aqueous conversion of [Ce(H2P2O7)(H2O)7]⁺ (capped square antiprismatic, doublet, ligand bound by 2 phosphoryl O, protonated at phosphoryl O ×2) to [Ce(H2P2O7)(H2O)7]⁺ (dodecahedral, doublet, ligand bound by 1 phosphoryl O, protonated at phosphoryl O ×2), ligand, in any protonation state: pyrophosphate by r2SCAN-D4/SMD//B3LYP-D4 with no outer waters (remark: not checked against measurements; Ce's f orbital was held fixed, which can move it by several kJ/mol) -> ΔG°(25 °C) 9.7 kJ/mol
hydroxylated ZnO(10-10) surface of wurtzite with 3.0 terminal OH, 3.0 bridging OH and 3.0 H₂O molecules per nm², surface O atom (bonded to H and Zn, and to Al of the adsorbate; donating an H bond to O; level with the adsorbate-free surface's top heavy atom) beside the adsorbed product of the step O-H* + AlMe2(OiPr) → O-AlMe(OiPr)* + CH4, surface coverage 0.75 nm⁻² by r2SCAN on r2SCAN+rVV10 geometries (remark: the product may have lower forms) -> ground-state partial charge on O from Bader analysis -1.44 e, Bader charge on O in the core-hole state, including the charge of the hole -0.88 e
amorphous In-Zn mixed oxide with a molar In-to-Zn ratio of 2:1, O atom (bonded to 3 In and 1 Zn; 3.25 Å from the defect) at an O vacancy holding two H (charge 0; as two H on metals; the missing O was bonded to 4 In; nearest metals In at 2.1 Å, In at 2.3 Å, In at 2.4 Å, In at 2.8 Å and Zn at 3.7 Å) by DFT (r2SCAN) (remark: not checked against measurements; a learned potential made the glass; with the core hole its sign may differ) -> O 1s XPS binding energy shift (initial-state approximation) referenced to the mean of all O sites in the defect-free film 0.11 eV, change in the atom's initial-state O 1s binding energy on introducing the defect 0.02 eV
zinc- and hafnium-codoped wurtzite AlN, with 8.33% and 8.33% of cation sites occupied, respectively, (0001) thin film, -3% epitaxial strain, one Al₄₀Zn₄Hf₄N₄₈ SQS supercell, lowest unconstrained path found for ferroelectric switching of 48 f.u. by DFT (PBEsol) (remark: not checked against measurements) -> ΔEsw (switching barrier) 95.3 meV per formula unit
the reaction CH3C* → CH2C* + H* on Hf/N-terminated HfN(100) by rev-vdW-DF2 (remark: this method missed its lab check) -> activation energy (Ea) relative to the adsorbed reactant state 0.66 eV
amorphous Ga-Zn mixed oxide with a molar Ga-to-Zn ratio of 2:1, O atom (neighbours Ga at 1.85 Å (which has 4 O), Ga at 1.88 Å (4 O), Zn at 1.97 Å (4 O)), lower-energy rearrangement of defect-free quenched sample 8, with a broadening of 1 eV, photon energies calibrated to the peak measured for ZnO by r2SCAN with half a core hole (remark: such values missed their lab check; a learned potential made the glass) -> O K-edge XANES onset energy at σ = 0.25 Mb 532.89 eV, normalized first moment of the O K-edge XAS spectrum over 528–548 eV 539.02 eV, photon energy of the 1st of 2 absorption maxima at the oxygen K edge 534.9 eV, position of the 2nd of 2 oxygen K-edge absorption peaks 544.7 eV
reaction Ti(N(CH3)2)2Cl2* → Ti(N(CH3)2)2Cl* + Cl* on Si-terminated C54-TiSi2(111) precovered with 3.7 N(CH3)2 per nm², in-plane cell area 1.36 nm² by harmonic transition-state theory on rev-vdW-DF2 (remark: this method missed its lab check on clean surfaces' barriers; the saddle has no imaginary mode on a rigid slab; the surface itself rearranges; the layer rearranges into a higher form than its reference, and a lower one may exist; may be too fast, as any rise to the separated fragments isn't counted) -> log10 of the rate constant of the forward reaction in s⁻¹ at 200 °C -9.6, log10 of the rate constant of the forward reaction in s⁻¹ at 300 °C -6.1, log10 of the rate constant of the forward reaction in s⁻¹ at 400 °C -3.7, log10(reaction probability per collision from the gas) at 300 °C, site blocking by the layer ignored -19.8
4H-CSi (P6₃mc), F on the C site next to vanadium on the Si site, 4H polytype, charge +2, spin 1, on the hexagonal site of C and the quasi-cubic site of Si, about C1 symmetry, nucleus: Si with 4 C at 1.87 to 1.90 Å, 3.14 Å from the atom with the most spin, mean of 2 alike by DD-PBE0 on HSE06 geometries (remark: the isotropic part lacks core polarization) -> ²⁹Si isotropic hyperfine coupling constant -16.7 MHz, ²⁹Si anisotropic hyperfine parameter b (with A∥ = a + 2b) -1.25 MHz
aluminum nitride AlN, Ga–N complex (Ga_Al–Nᵢ), charge +1, spin 1, about Cs symmetry, nucleus: N with 3 Al at 1.87 to 1.91 Å and 1 Ga at 1.89 Å, 2.85 Å from the atom with the most spin, mean of 2 alike by r2SCAN on HSE06 geometries (remark: in a test radical the isotropic part was over 25% off the all-electron value) -> a_iso(¹⁴N) 3.45 MHz, ¹⁴N dipolar HFCC A_dip (A∥ = A_iso + 2A_dip) 1.03 MHz
amorphous Ga-Zn mixed oxide with a molar Ga-to-Zn ratio of 1:1, O atom (neighbours Ga at 1.83 Å (which has 4 O), Zn at 1.92 Å (4 O), Zn at 2.00 Å (3 O); 3.23 Å from the defect) at an O vacancy (charge 0; the missing O was bonded to 4 Zn; nearest metals Zn at 1.8 Å, Zn at 1.8 Å, Zn at 1.9 Å, Zn at 3.0 Å and Ga at 3.3 Å) by HSE06 ΔSCF on r2SCAN geometries (remark: not checked against measurements; a learned potential made the glass) -> O 1s XPS binding energy shift vs. the mean over O atoms in the defect-free film -0.73 eV
entrance-channel complex of the gas-phase PtCl₂(CO)₂ + In(CH₃)₃ → Pt(CH₃)Cl(CO)₂ + In(CH₃)₂Cl exchange reaction, total electron spin 0 by ωB97X-D3(BJ) -> distance between the In and Cl atoms that become bonded in the reaction 2.82 angstrom, In-Cl Mayer bond order (bond formed by the reaction) 0.24
wurtzite AlN with Li on 2.08% of the cation sites and Ti on 4.17% of the cation sites, stress-free, one quasi-random Al45Ti2LiN48 cell, uniform polarization reversal through the layered hexagonal structure by DFT (r2SCAN) (remark: the same calculation in r2SCAN+rVV10 missed its lab check; real films switch at far lower fields) -> ideal coercive field from the steepest point of the switching energy profile, forward 26.5 MV/cm, intrinsic coercive field from max. dE/dP along the path, backward switching 26.8 MV/cm
initially bare Pd(111), after adsorbing 3.8 Br per nm², reaction HBr(g) → Br(surface) + 1/2 H2(g), 0.79 nm² cell by rev-vdW-DF2//r2SCAN+rVV10 (remark: r2SCAN+rVV10 missed its lab check; its electronic state is in doubt; r2SCAN+rVV10's magnetism here may be an artefact) -> average ΔE of reaction over the coverage range from zero to the present coverage -1.40 eV
magnesium zinc oxide MgZnO₂ (Pmc2₁), interstitial Co, alloy with ordered site occupancies by DFT (r2SCAN) (remark: this charge state isn't settled) -> Bader charge of the Co atom in charge state +3 1.31 e
normal-density amorphous SiO₂ generated by bond switching, one Cl2 molecule, most stable site in a single supercell, center 3.42 Å from the nearest unperturbed host atom, shortest guest–host distance d(Cl–O) = 3.04 Å by r2SCAN on r2SCAN+rVV10 geometries (remark: not checked against measurements; the glass is a bond-switching model) -> insertion energy (from the gas phase, negative when bound) -0.24 eV
clean m-HfO₂(-111), surface O atom (bonded to 2 Hf, and to Ta of the adsorbate; 0.1 Å above the adsorbate-free surface's top heavy atom) beside intact adsorbed Ta(NMe2)5, surface coverage 0.76 nm⁻² by PBEsol ΔSCF on r2SCAN+rVV10 geometries (remark: its lab check passed, but had no case like this; partly dissociated, with a bond stretched by over 18%) -> O 1s BE (vs. E_vac of the adsorbate-free surface, one-point calibration to experiment) 535.36 eV, O 1s CLS relative to the substrate component -0.29 eV
the reaction Mo((CH3)3CN)2(N(CH3)2)2* → Mo((CH3)3CN)2(CH3NCH2)(N(CH3)2)* + H* on Si-terminated tetragonal MoSi2(112) precovered with 1.8 (CH3)3CN per nm², 1.65 nm² cell by harmonic transition-state theory on RPBE//rev-vdW-DF2 (remark: the surface itself rearranges; the barrier may be far too high, as the path may not begin at the reactant's lowest pose; only an estimate, as no saddle converged; may be too fast, as any rise to the separated fragments isn't counted; the reactant is unbound in this method, so this means little) -> log10 of the rate constant of the forward reaction in s⁻¹ at 200 °C 6.7, log10 of the rate constant of the forward reaction in s⁻¹ at 300 °C 7.9, log10 of the rate constant of the forward reaction in s⁻¹ at 400 °C 8.7
reactant complex of the protolysis reaction AlH(CH₃)₂ + (CH₃)₃CNH₂ → AlH((CH₃)₃CNH)(CH₃) + CH₄ in the gas phase, total electron spin 0 by r2SCAN-D4//ωB97X-D3(BJ) (remark: not checked against measurements) -> relative enthalpy at 298 K (vs. separated reactants) -119.0 kJ/mol
reaction Ir(MeCp)(cod)* → Ir(cyclo[CCH2CH2CHCHCH2CH2CH])(MeCp)* + H* on Ir(111) precovered with 5.0 O per nm², 1.61 nm² cell, cod: 1,5-cyclooctadiene by harmonic transition-state theory on RPBE//rev-vdW-DF2 (remark: the reactant is unbound in this method, so this means little) -> log10 of the rate constant of the forward reaction in s⁻¹ at 200 °C 0.5, log10 of the rate constant of the forward reaction in s⁻¹ at 300 °C 2.7, log10 of the rate constant of the forward reaction in s⁻¹ at 400 °C 4.3
Au (Fm-3m), F migration by the interstitial mechanism, under 1 bar of F2, as if the solution stayed dilute and no compound formed by RPBE + harmonic transition-state theory on rescaled r2SCAN geometries and vibrations (remark: not checked against measurements) -> common logarithm of the permeability coefficient in atoms per metre per second at 100 °C 10.8, common logarithm of the permeability coefficient in atoms per metre per second at 400 °C 14.2, common logarithm of the permeability coefficient in atoms per metre per second at 800 °C 15.8
gaseous ZnMe(SMe), name: (methanethiolato)(methyl)zinc by G0W0@ωB97X-D3(BJ)//ωB97X-D3(BJ) -> ionisation energy of occupied level 1, counted from the highest, degenerate levels grouped 8.8 eV
gaseous MnCp(CO)(PH3), name: carbonyl(cyclopentadienyl)(phosphine)manganese by binary-encounter-Bethe (BEB) theory on Hartree-Fock orbitals with an ωB97M-V threshold (remark: not checked against measurements; a ground state's spin is unsure) -> total cross section for ionization by electron impact at 50 eV 19.5 Å², total cross section for ionization by electron impact at 70 eV 20.9 Å², total cross section for ionization by electron impact at 100 eV 20.7 Å², total cross section for ionization by electron impact at 200 eV 16.9 Å², total cross section for ionization by electron impact at 500 eV 10.2 Å², total cross section for ionization by electron impact at 1000 eV 6.27 Å²
reaction SiCl* → Cl* + Si* on Ni-terminated δ-Ni2Si(100) (axes b < a < c) precovered with 3.8 SiCl per nm², in-plane cell area 1.05 nm² by harmonic transition-state theory on r2SCAN+rVV10//rev-vdW-DF2 (remark: the same calculation in rev-vdW-DF2 missed its lab check on clean surfaces' barriers) -> log10 of the rate constant of the forward reaction in s⁻¹ at 200 °C 4.5, log10 of the rate constant of the forward reaction in s⁻¹ at 300 °C 5.9, log10 of the rate constant of the forward reaction in s⁻¹ at 400 °C 6.9, log10 of the backward rate constant in site⁻¹ s⁻¹ at 300 °C and unit coverages 8.0
tantalum nitride Ta₂N (P-3m1) by PBEsol on rescaled r2SCAN geometries -> Fermi-level density of states D(EF) of the bulk crystal 0.377 states/(eV atom)
elementary step OC(O)CHC(O)O* + O* → OC(O)CC(O)O* + OH* on Pt(111) by rev-vdW-DF2 -> C-H separation at the saddle point for the dissociating bond 1.42 angstrom, length of the forming H-O bond in the transition state 1.21 angstrom, transition-state imaginary-mode wavenumber with immobile slab atoms, sign dropped 1449 cm-1, Bader charge on the adsorbate in the transition state (net) -1.49 e, ΔE_ZPE‡ for the forward reaction -0.17 eV
N on C's site near the interface of SiO2 on the polar faces of 4H-SiC, 3.9 Å into the 4H-SiC from interface 1, the Si face, (0001), of 4H-SiC against SiO2, at a site bonded to 4 Si by hybrid DFT (HSE06) (remark: one site in one model) -> net spin moment of the cell at charge +1 0.00 μ_B, distance from the N atom to its nearest bonded neighbor, Si, in the +1 charge state 1.912 angstrom, IAO partial charge on N (charge state +1) -0.91 e
initially bare hexagonal La₂O₃(0001) after adsorption of 1.7 HF per nm², surface area of 1.20 nm² per cell by r2SCAN+rVV10 (remark: a rebuilt layer, which a real surface needn't reach) -> initial mean Bader charge of surface La later bonded to 1 added F 2.08 e, ⟨q_Bader⟩ after modification, surface La coordinated by 1 added F 2.12 e, starting mean length of the surviving La–O back bonds at surface La to which 1 added F will be bonded 2.519 angstrom, average backbond length to O after the modification for surface La bound to 1 of the added F (intact backbonds only) 2.541 angstrom
aqueous conversion of [Zr(C2H3O2)2(H2O)4]²⁺ (dodecahedral, singlet, ligand bound by 4 carboxyl O) to [Zr(C2H3O2)2(H2O)6]²⁺ (dodecahedral, singlet, ligand bound by 2 carboxyl O), balanced by liquid water; ligand, in any protonation state: acetate by PBE0-D3(BJ)/SMD//B3LYP-D4 with no outer waters (remark: not checked against measurements) -> ΔG°(25 °C) 19.2 kJ/mol
bare Ru(0001) slab, surface Ru atom (bonded to 9 Ru, and to 2 C and Cr of the adsorbate; 0.2 Å above the adsorbate-free surface's top heavy atom; one of 3 alike) beside intact adsorbed Cr(CO)6, surface coverage 0.99 nm⁻² by PBEsol ΔSCF on r2SCAN+rVV10 geometries (remark: its lab check passed, but had no case like this; at best metastable, as a reacted form is lower) -> Ru 3d5/2 BE (vs. EF, one-point calibration to experiment) 279.75 eV, Ru 3d5/2 CLS relative to the substrate component -0.25 eV
reaction Al(C2H5)2(EtCp)* → Al(C2H5)2* + (EtCp)* on Al-terminated Ni2Al3(10-11) by rev-vdW-DF2 (remark: this method missed its lab check; an adsorbate's ring lies on the surface, and has nearly left its metal) -> activation energy (Ea) relative to the adsorbed reactant state 0.00 eV
hydroxylated α-Al₂O₃(0001) termination with 15.3 μ-OH/nm², C atom (in C12H29N3Ta; bonded to N and 3 C) of the adsorbed product of the step O-H* + Ta(NtBu)(NEt2)3 → O-Ta(NtBu)(NEt2)2* + HNEt2, surface coverage 0.73 nm⁻² by r2SCAN on r2SCAN+rVV10 geometries (remark: the product may have lower forms) -> ground-state partial charge on C from Bader analysis 0.49 e, Bader charge on C in the core-hole state, including the charge of the hole -0.64 e, Bader electrons gained by the adsorbate upon core-hole creation (overestimates the charge transfer) 0.14
ZrC (Fm-3m), Ag migration by the vacancy mechanism, on Zr's site, paired with a vacancy of Zr by DFT (r2SCAN) -> Bader charge on Ag at the saddle point 0.01 e, μ(Ag) at the transition state 0 μ_B, V_rel (saddle point) 4.7 Å3, minimum Ag-C distance at the transition state 2.36 angstrom